Computed values

## rhombohedral KLi₂CeCl₆ (space group R3)
r2SCAN+U results
energy separation to the next valence band of the same spin: 1.87 eV
absolute energy difference between the majority- and minority-spin VBMs: 1.87 eV

## trigonal KZnCrF₆ (space group P3̄1c)
r2SCAN+U results
energy separation to the next valence band of the same spin: 0.00 eV
absolute energy difference between the majority- and minority-spin VBMs: 1.40 eV

## tetragonal Cs₂ReO₂Cl₄ (space group I4/mmm)
r2SCAN+rVV10 results
energy separation to the next valence band of the same spin: 0.79 eV

## BaLa2RuO7 (space group P21/c)
DFT (r2SCAN) results
energy separation to the next valence band of the same spin: 0.01 eV

## trigonal Zn₄MnTe₅ (space group P3m1)
r2SCAN+rVV10 results
energy separation to the next valence band of the same spin: 0.07 eV

## CaMnF4 (space group I4/mcm)
r2SCAN+U results
energy separation to the next valence band of the same spin: 0.74 eV

## C10H18CuN2O8 (space group P21/c)
r2SCAN+rVV10 results
energy separation to the next valence band of the same spin: 0.10 eV

## BaMo2F8 (space group Immm)
r2SCAN+U results
energy separation to the next valence band of the same spin: 0.04 eV